Computed values

## tetragonal AlCu in P4/mmm, no. 123
WC results
remark: doubtful: it includes the strain energy of another functional's geometry
energy of mixing from Cu and Al in the Fm-3m structure: -177.9 meV/atom